DFT results

Crystal, System, Method, Remark, Result
cyclo-CH2CHCHCHCHCH adsorption structure on Rh(100), -, r2SCAN+rVV10//rev-vdW-DF2, the same calculation in rev-vdW-DF2 missed its lab check, formation energy with CH4(g) and H2(g) as reference states 4.20 eV
"(2×1) O overlayer of 0.5 ML coverage on Mo(110), O in threefold hollows", "one impact of a neutral 50 eV Ar atom, incident at 55° from the normal, on a line that passes 1.28 Å from O 1.1 Å above the top and 1.56 Å from Mo at the top, slab at 0 K, depths below the host's highest atom, negative above it", r2SCAN molecular dynamics, "one trajectory, not a mean", projectile kinetic energy Ek at time 26.8 fs 39.55 eV; projectile kinetic energy Ek at time 31.5 fs 39.34 eV; projectile kinetic energy Ek at time 50.7 fs 30.50 eV; projectile kinetic energy Ek at time 61.7 fs 22.01 eV; projectile kinetic energy Ek at time 80.2 fs 24.41 eV; projectile kinetic energy Ek at time 104 fs 24.74 eV